Computed values

With LAK, we obtain for Sc4Os2InAl (Pmmm) (remark: doubtful: it includes the strain energy of another functional's geometry) a heat of formation of -0.59 eV per atom.
Calculations on PtMoS₄ (P2/m, monoclinic) with PET-OMAD-S (machine-learned potential) (remark: doubtful: it includes the strain energy of another functional's geometry) yield a heat of formation of -0.40 eV per atom.
With SevenNet-0 (machine-learned potential), we obtain for TaC (P6₃/mmc, hexagonal) (input structure: wurtzite (B4)) a heat of formation of -0.44 eV per atom. In the lab, TaC (Fm-3m) shows a formation enthalpy of -143.6 kJ/mol, or -0.7442 eV/atom (298 K).
With DFT-PBEsol, we obtain for CoFe (P6̄m2, hexagonal) (remark: doubtful: a missing or small moment may come from starting with too little spin, or none) a heat of formation of 0.09 eV per atom.
Calculations on GeScGa₃Te₇ (P3m1, trigonal) with rVV10 yield a heat of formation of -0.34 eV per atom.
Calculations on theta-Ga₂Cu with PW91 yield a heat of formation of 0.06 eV per atom.
Calculations on La₃RuAl₂O₉ (P4/mmm, tetragonal) with DFT-PBEsol yield a heat of formation of -2.99 eV per atom.
With BLYP, we obtain for Co2InSb (P21) (remark: doubtful: it includes the strain energy of another functional's geometry) a heat of formation of 0.37 eV per atom.
With DFT-PBEsol, we obtain for MoP (F4̄3m, cubic) a heat of formation of 0.28 eV per atom.
With DFT-PBE, we obtain for Sr₂HfSi₂O₈ (P4bm, tetragonal) a heat of formation of -2.98 eV per atom.
Calculations on Ti₂CN (P3̄m1, trigonal) with DFT-r2SCAN yield a heat of formation of -1.53 eV per atom.
Calculations on MgZn₃P₂S (P4/mmm, tetragonal) with DFT-PBE yield a heat of formation of -0.13 eV per atom.
Calculations on Fe3Mn6GeSi2 (P-3m1) with DFT-PBEsol yield a heat of formation of -0.25 eV per atom.
With revPBE+D3(BJ), we obtain for MgSn₃Zn₂O₆ (Pm, monoclinic) (remark: doubtful: it includes the strain energy of another functional's geometry) a heat of formation of -1.31 eV per atom.
With PET-OMat-S (machine-learned potential), we obtain for Ir₄GeSi₃ (Pm, monoclinic) a heat of formation of -0.59 eV per atom.
With DFT-PBEsol, we obtain for ZrTi₂Cd₂Sn₂ (Fmmm, orthorhombic) (remark: doubtful: it includes the strain energy of another functional's geometry) a heat of formation of -0.23 eV per atom.
With r2SCAN+D4, we obtain for cinnabar HgTe (remark: doubtful: it includes the strain energy of another functional's geometry) a heat of formation of -0.14 eV per atom. In the lab, HgTe (F-43m) shows a formation enthalpy of -7.6 kcal/mol (298 K).
With MACE-MPA-0 (machine-learned potential), we obtain for TiPtSi (F4̄3m, cubic) a heat of formation of -0.95 eV per atom.
Calculations on Pb3S2Te (Cmmm) with DFT (LDA) yield a heat of formation of -0.46 eV per atom.
With DFT-PBEsol, we obtain for TiNb₂Si₆ (C222, orthorhombic) a heat of formation of -0.67 eV per atom.
Calculations on GeZrO₄ (P2₁/m, monoclinic) with DFT-PBE yield a heat of formation of -2.43 eV per atom.
Calculations on MgPbCl₂Br₂ (Cm, monoclinic) with PET-OMat-S+D3(BJ) (machine-learned potential) yield a heat of formation of -1.59 eV per atom.
Calculations on Ag₆ZnTl (P4/mmm, tetragonal) with DFT-PBEsol (remark: doubtful: it includes the strain energy of another functional's geometry) yield a heat of formation of 0.05 eV per atom.
With DFT-PBE, we obtain for NaLiMn2O4 (P2/m) a heat of formation of -1.77 eV per atom.
Calculations on SbBN2 (P-6m2) with MACE-MPA-0 (machine-learned potential) (remark: doubtful: it includes the strain energy of another functional's geometry) yield a heat of formation of 1.29 eV per atom.
Calculations on KLiTa₂O₆ (R3, rhombohedral) with SevenNet-l3i5+D3(BJ) (machine-learned potential) yield a heat of formation of -2.69 eV per atom.
Calculations on CoAg2Cu (Pmm2) with MS2 (remark: doubtful: it includes the strain energy of another functional's geometry) yield a heat of formation of 0.24 eV per atom.
Calculations on Ti₇NiSi₈ (Cm, monoclinic) with SCAN (remark: doubtful: it includes the strain energy of another functional's geometry) yield a heat of formation of -0.63 eV per atom.
With DFT-r2SCAN, we obtain for In₂AlGaN₂As₂ (Fmm2, orthorhombic) (remark: doubtful: it includes the strain energy of another functional's geometry) a heat of formation of -0.22 eV per atom.
Calculations on InGa₂PBi₂ (I4̄m2, tetragonal) with SCAN (remark: doubtful: it includes the strain energy of another functional's geometry) yield a heat of formation of -0.04 eV per atom.
With DFT-PBE, we obtain for LaLuAl₂O₆ (Pmma, orthorhombic) (Pmma ordering, 67% unlike pairs) a heat of formation of -3.25 eV per atom.
Calculations on Zn₂SeTe (P2, monoclinic) with MACE-MPA-0 (machine-learned potential) yield a heat of formation of -0.43 eV per atom.